Calculated properties

Compound & Symmetry & Functional & Density [g/cm³] & Mean distance to the nearest neighbour [Å] & Lattice constant a [Å] & Lattice constant b [Å] & Lattice constant c [Å] & Mean distance from the Se site to its 9 nearest neighbours [Å] \\
\hline
Ti$_{3}$Se & Cmcm & r²SCAN & 5.674 & 2.589 & 3.410 & 9.534 & 8.014 & 2.623 \\